Computed values

We ran r2SCAN, with faces that a learned potential relaxed and DFT didn't on Co16Hf6Si7 (Fm-3m, #225) and found that its 5 nm particle formation energy from slabs optimized with a machine learning potential rather than DFT is -0.340 eV/atom.
When Pt8V (I4/mmm, #139) (face: (0 0 1)) is calculated with r2SCAN+rVV10, with faces that a learned potential relaxed and DFT didn't, the 5 nm particle formation energy from slabs optimized with a machine learning potential rather than DFT is -0.006 eV/atom.
We ran r2SCAN, with faces that a learned potential relaxed and DFT didn't on scheelite-type CaF4Zn and found that its 5 nm particle formation energy from slabs optimized with a machine learning potential rather than DFT is -3.337 eV/atom.
When Bi2OSr3 (Pbam, #55) is calculated with r2SCAN+rVV10, with faces that a learned potential relaxed and DFT didn't, the 5 nm particle formation energy from slabs optimized with a machine learning potential rather than DFT is -1.483 eV/atom.